Computed values

Within r²SCAN+rVV10, Sc<sub>4</sub>GeTe<sub>3</sub> (space group Pm-3m) is found to have an enthalpy of formation of -1.22 eV per atom.